compound, symmetry, case, functional, remark, result
Ga6NSb2PAs2, Pm, -, DFT (r2SCAN), -, N(E) within ~0.4 eV of E_F 0.114 states/eV per atom
dinickel silicide, Pmmn, "neutral vacant nickel site (12-fold site), periodic cell with 36 atoms", DFT (r2SCAN), -, N(E) within ~0.4 eV of E_F 0.423 states/eV per atom
Bi2SbAu3F18, Immm, -, SCAN+rVV10, -, N(E) within ~0.4 eV of E_F 0.199 states/eV per atom
yttrium nickel germanide (Y2NiGe6), Pm, "zirconium-for-yttrium substitution (10-fold site), 1 out of 8", hybrid DFT (HSE06), -, N(E) within ~0.4 eV of E_F 0.206 states/eV per atom
CsCl-type RhIn, -, "iron-for-indium substitution, 1 out of 16", r²SCAN+rVV10, -, N(E) within ~0.4 eV of E_F 0.485 states/eV per atom; spin polarization near E_F -6.94 %; net spin magnetic moment per cell 4.421 μ_B; maximum local spin moment 3.494 μ_B
La-Y-Al-Ga compound LaYAlGa, I-4m2, -, LDA (VWN), -, N(E) within ~0.4 eV of E_F 0.558 states/eV per atom
Ni-Pt-Al compound Ni5PtAl2, I4/mmm, -, DFT-PBEsol, -, N(E) within ~0.4 eV of E_F 0.911 states/eV per atom; spin polarization near E_F -24.36 %; shear modulus (VRH average) 97.38 GPa; VRH Young's modulus 253.1 GPa; maximum local spin moment 0.307 μ_B; ΔH_mix relative to Ni3Al (Pm-3m) and Pt3Al (Pm-3m) -8.099 meV atom⁻¹
Hf2Pd2Cu2InGa, P-4m2, -, DFT (LDA), -, N(E) within ~0.4 eV of E_F 0.387 states/eV per atom
barium platinum aluminum phosphide (Ba2Pt6AlP), R-3m, "neutral aluminum on the platinum site, periodic cell with 30 atoms", hybrid DFT (HSE06), -, N(E) within ~0.4 eV of E_F 0.280 states/eV per atom
Hf2Ta2S5Se3, P3m1, "neutral vacant selenium site (site 1 of 3), periodic cell with 36 atoms", rVV10, doubtful: the cell's symmetry or starting geometry may have kept it from a lower structure, N(E) within ~0.4 eV of E_F 0.506 states/eV per atom
CrAu6In, P4/mmm, "neutral Au-on-In antisite, 32-atom cell", AM05, not the ground state, N(E) within ~0.4 eV of E_F 0.417 states/eV per atom; spin polarization near E_F 3.66 %; net spin magnetic moment per cell 16.48 μ_B; maximum local spin moment 3.695 μ_B
AuCu, Pmma, -, HSEsol, -, N(E) within ~0.4 eV of E_F 0.216 states/eV per atom
Ba2CaMg3, P4/mmm, "Hf substituting for Ca, 1 in 4", DFT (r2SCAN), -, N(E) within ~0.4 eV of E_F 0.913 states/eV per atom
Sc5CO5, C2/m, -, DFT-PBEsol, -, N(E) within ~0.4 eV of E_F 0.178 states/eV per atom
zirconium titanium selenide (Zr3TiSe8), R-3m, -, rVV10, -, N(E) within ~0.4 eV of E_F 0.203 states/eV per atom
PdCu2In, P4/mmm, "Co substituting for Cu, 1 in 16", hybrid DFT (HSE06), -, N(E) within ~0.4 eV of E_F 0.283 states/eV per atom; spin polarization near E_F 1.27 %; net spin magnetic moment per cell 1.584 μ_B; maximum local spin moment 1.937 μ_B